Compound & Space group & Functional & Remark & Formation energy per atom [eV per atom] \\
\hline
CrTiCoSi & F$\bar{4}$3m, #216 & WC & doubtful: it includes the strain energy of another functional's geometry & -0.44 \\
Sr2AgO2Br & R-3m & SevenNet-l3i5 (machine-learned potential) & - & -2.03 \\
CuZnGa & P$\bar{6}$2m, #189 & LAK & doubtful: it includes the strain energy of another functional's geometry & 0.02 \\
VSb2 & I4/mcm & MACE-MPA-0 (machine-learned potential) & - & -0.09 \\
Na$_2$HgBr$_3$Cl & Amm2, #38 & r²SCAN & - & -1.40 \\
Pb$_3$CdS$_2$Se$_2$ & R3m, #160 & SevenNet-0 (machine-learned potential) & - & -0.54 \\
MgPd$_2$Ag$_3$ & P6/mmm, #191 & WC & doubtful: it includes the strain energy of another functional's geometry & -0.07 \\
TaNb$_2$Au$_6$In$_3$ & Cmmm, #65 & BEEF-vdW & - & -0.04 \\